First-principles data

[r²SCAN ΔSCF on r²SCAN+rVV10 geometries] adsorbate-free W (110) facet, surface W atom (bonded to 10 W, and to O of the adsorbate; level with the adsorbate-free surface's top heavy atom; one of 2 alike) beside intact adsorbed acetone, surface coverage 0.88 nm⁻² (remark: its lab check passed, but had no case like this): binding energy of the W 4f7/2 photoemission line (zero at the Fermi level, calibrated using one measured line) = 31.33 eV, binding energy offset of the tungsten 4f7/2 photoemission peak from the substrate's own peak = -0.06 eV, initial-state part of BE(W 4f7/2) − BE(substrate W 4f7/2) = 0.09 eV, final-state component of the W 4f7/2 CLS (referenced to the substrate line) = -0.15 eV